Task: estimate the r2SCAN+rVV10 result for interstitial phosphorus in orthorhombic CsSmSiS4 in P2_12_12_1 (remark: with one S atom pushed out of its site).
Answer: relaxation volume of one P interstitial 32.0 Å³

Task: estimate the r2SCAN meta-GGA result for interstitial phosphorus in spinel Co3S4 (remark: with one Co atom pushed out of its site).
Answer: relaxation volume of one P interstitial 8.9 Å³

Task: estimate the r2SCAN meta-GGA result for interstitial phosphorus in rhombohedral Sc2AsS in R-3m (remark: with one S atom pushed out of its site).
Answer: relaxation volume of one P interstitial 36.9 Å³

Task: estimate the r2SCAN meta-GGA result for interstitial P in Ca5Ni2Sb in I4/mcm (remark: with one Ni atom pushed out of its site).
Answer: relaxation volume of one P interstitial 9.6 Å³

Task: estimate the r2SCAN meta-GGA result for interstitial P in WMo in Fd-3m.
Answer: relaxation volume of one P interstitial 20.3 Å³ and change in the cell's net magnetic moment due to a single phosphorus interstitial 0.00 Bohr magnetons

Task: estimate the r2SCAN meta-GGA result for interstitial phosphorus in tetragonal Cs2K2TeO5 in P4_2/mnm.
Answer: relaxation volume of one P interstitial 53.1 Å³ and change in the cell's net magnetic moment due to a single phosphorus interstitial 1 Bohr magnetons

Q: What does r2SCAN meta-GGA give for interstitial phosphorus in orthorhombic Ni5Si2 in Cccm (remark: with one Si atom pushed out of its site)?
A: The relaxation volume of one P interstitial is 12.1 Å³.

Q: What does r2SCAN meta-GGA give for interstitial phosphorus in orthorhombic Hf3ZnN in Cmcm (remark: with one N atom pushed out of its site)?
A: The relaxation volume of one P interstitial is 23.2 Å³.

Q: What does r2SCAN meta-GGA give for interstitial phosphorus in trigonal Ba2CaO3 in P-3m1?
A: The relaxation volume of one P interstitial is 51.3 Å³ and the change in the cell's net magnetic moment due to a single phosphorus interstitial is 0.00 Bohr magnetons.

Task: estimate the r2SCAN meta-GGA result for interstitial P in ZrGe2 in Cmcm.
Answer: relaxation volume of one P interstitial 29.8 Å³ and change in the cell's net magnetic moment due to a single phosphorus interstitial 0.00 Bohr magnetons